CoSi [No. 198], V_Co–Br complex, 7 Si and 6 Co around Br, counting Co vacancy formation relative to pure Co, Br supplied by HBr with loss of H₂ | RPBE on rescaled r2SCAN geometries (remark: not checked against measurements) | solution energy without ZPE correction 8.26 eV | ZPE-corrected solution energy (ZPE from r2SCAN) 8.26 eV
beta-Ga₂O₃ [No. 12], complex of silicon replacing gallium and lithium replacing gallium, ground-state structure at each charge state q | hybrid DFT (HSE06) (remark: not checked against measurements) | Ω_rel for q = +1 with E_F at the valence-band maximum -2.2 Å³ | V_rel (q = +1, E_F = CBM) 5.2 Å³